Calculated properties

DFT (r2SCAN) gives PtCaN (space group P4_2/mmc, no. 131) an elastic tensor component C33 of 123.7 GPa, an elastic tensor component C44 of 32.37 GPa, a polycrystalline Poisson's ratio ν (Hill average) of 0.315, a polycrystalline longitudinal sound velocity of 4.721 km s⁻¹, a transverse elastic wave velocity in the polycrystal of 2.452 km s⁻¹ and a Debye temperature from elastic constants of 318.6 K.

MACE-MPA-0 (machine-learned potential) gives CdNa2GeSe3Te (space group Cm, no. 8) an atomic volume of 29.3 Å³ per atom.

GW (G0W0 from HSE06) gives ScBN2 (space group R3m) a calculated E_g (direct) of 4.199 eV.

DFT (PBEsol) predicts that LuKO2 (space group P6_3/mmc, no. 194) has a Debye temperature from elastic constants of 386.1 K.

r²SCAN+rVV10 predicts that ordered Ru2Si0.5Ge0.5 (space group Pmn2_1, no. 31) has an atomic volume of 13.3 Å³ per atom.

HISS gives ordered Ba0.25Sr0.75PtTe (space group C2/m, no. 12) (+0.5% [010] uniaxial strain) an atomic volume of 26.9 Å³ per atom.

r²SCAN+D3(BJ) gives TaHf3S2Se4Te2 (space group P3m1, no. 156) an electronic DOS in a window of about ±0.4 eV centered on the Fermi energy of 0.390 states/eV per atom.

DFT (PBEsol) gives YHfPt6 (space group P4/mmm) a lowest Γ-point phonon frequency excluding acoustic modes (imaginary reported as negative) of 92.24 cm^-1.

hybrid DFT (HSE06) predicts that Rh2YMgSi2 (space group P-3m1, no. 164) has a calculated band-gap energy of 0.00 eV.

OFR2 gives Al5Cu2Ni2Rh (space group P4mm, no. 99) (+1% biaxial strain parallel to (001)) an electronic DOS in a window of about ±0.2 eV centered on the Fermi energy of 0.365 states/eV per atom.

TASK gives ordered In0.5Al0.5BN2 (space group P3m1, no. 156) a strong-absorption onset (α = 10 μm⁻¹) of 4.025 eV, a reflectance R at λ = 589 nm of 15.07 %, a 589 nm refractive index of 2.263, a k (589 nm) of 0.104, a 193 nm refractive index of 2.554 and a k (193 nm) of 0.598.

RPA@PBEsol predicts that TiFePd2 (space group I4/mmm) (remark: doubtful: it includes the strain energy of another functional's geometry) has a heat of formation of -0.47 eV per atom.

DFT (r2SCAN) predicts that Au2Pd6Re (space group C2/m, no. 12) (-0.5% biaxial strain parallel to (010)) has a longest center-to-vertex distance in the Pd coordination polyhedron of 2.919 angstrom and an out-of-plane strain normal to (010) of 0.697 %.

AK13 predicts that CsCl-type BaO has a harmonic mean of the directional hole effective masses of 1.177 m_0.

PET-MAD-S 1.6+D3(BJ) (machine-learned potential) predicts that NaCdInCl6 (space group P312) has a bulk modulus of 27 GPa.

r²SCAN+rVV10 predicts that RuMn5 (space group Amm2, no. 38) has an atomic volume of 10.9 Å³ per atom.

DFT (LDA) gives Ni3FeS4 (space group P-43m, no. 215) (+3% biaxial strain parallel to (001)) an electronic DOS in a window of about ±0.2 eV centered on the Fermi energy of 0.602 states/eV per atom, a spin polarisation of the electronic states near the Fermi level of 40.11 % and a largest on-site spin moment of 0.752 Bohr magnetons.

DFT (r2SCAN) gives Mo2Ti2N3 (space group I4/mmm, no. 139) an atomic volume of 10.7 Å³ per atom.

optPBE-vdW gives Be2SnPbP4 (space group I-4) a heat of formation of -0.17 eV per atom.

DFT (LDA) predicts that IrBa2N6 (space group Fm-3m, no. 225) (remark: doubtful: it includes the strain energy of another functional's geometry) has a heat of formation of 0.55 eV per atom.

DFT (LDA) predicts that Y5NiTe4 (space group I4/m) (on the lattice of Y5NiSe4) has an electronic DOS in a window of about ±0.2 eV centered on the Fermi energy of 0.601 states/eV per atom.

DFT (PBEsol) gives In6AsP5 (space group P31m, no. 157) ([11-20], [1-100] shear strain component = +3%) an energy relative to the unstrained structure of 2.234 meV/atom and a τ of 0.924 GPa.

AM05 predicts that MnP-type WP has an electronic DOS in a window of about ±0.2 eV centered on the Fermi energy of 0.404 states/eV per atom.

PBEsol+SOC predicts that Ir2FeMg (space group Fm-3m, no. 225) has an electronic DOS in a window of about ±0.2 eV centered on the Fermi energy of 0.535 states/eV per atom, a largest on-site spin moment of 3.051 Bohr magnetons and a magnitude of the largest atomic orbital magnetic moment of 0.115 Bohr magnetons.

DFT (r2SCAN) predicts that AlCr2Ta2C3 (space group P6_3/mmc, no. 194) (biaxially strained by +1% in the (0001) plane, cell otherwise fixed) has an electronic DOS in a window of about ±0.4 eV centered on the Fermi energy of 0.242 states/eV per atom, a spin polarisation of the electronic states near the Fermi level of -5.24 % and a largest on-site spin moment of 1.748 Bohr magnetons.

hybrid DFT (HSE06) gives a freestanding sheet of AmOBr (biaxially strained in plane by +2.25%) a largest on-site spin moment of 5.377 Bohr magnetons.

DFT (r2SCAN) gives Ag3PS4 (space group Pmn21) (-3.6% uniaxial strain along [010], other dimensions held) a harmonic mean of the directional hole effective masses of 1.082 m_0, an energy relative to the unstrained structure of 7.733 meV/atom and a tension-positive uniaxial stress of -3.161 GPa.

DFT (LDA) predicts that CoCdO2 (space group P4/mmm, no. 123) has an electronic DOS in a window of about ±0.2 eV centered on the Fermi energy of 1.204 states/eV per atom, an avg. Fermi velocity v_F of 1.006 10⁵ m/s, a spin polarisation of the electronic states near the Fermi level of -96.26 % and a largest on-site spin moment of 2.505 Bohr magnetons.

optB88-vdW predicts that PdSn3 (space group Pmmn) (-1% biaxial strain in the (001) plane) (remark: doubtful: the k-mesh, or the interpolation on it, may be too coarse) has an electronic DOS in a window of about ±0.2 eV centered on the Fermi energy of 0.463 states/eV per atom.

PET-MAD-S 1.6 (machine-learned potential) gives MgC2 (space group P4_2/mnm, no. 136) (-0.75% biaxial strain parallel to (110)) an energy relative to the unstrained structure of 0.935 meV/atom and a ⟨σ_∥⟩ (tension positive) of -1.583 GPa.

DFT (r2SCAN) predicts that Ni9Fe2Si (space group P4/mmm, no. 123) has an atomic volume of 10.7 Å³ per atom.

DFT (r2SCAN) gives BiAlPt2ZrHf (space group I-4, no. 82) (-2% [001] uniaxial strain) a length of lattice vector a of 6.388 angstrom, a unit-cell edge length c of 12.41 angstrom, a D_calc of 11.75 g/cm^3, a mean nearest-neighbor separation of 2.665 angstrom, a minimum first-shell distance around Bi of 2.810 angstrom and a longest center-to-vertex distance in the Bi coordination polyhedron of 3.194 angstrom.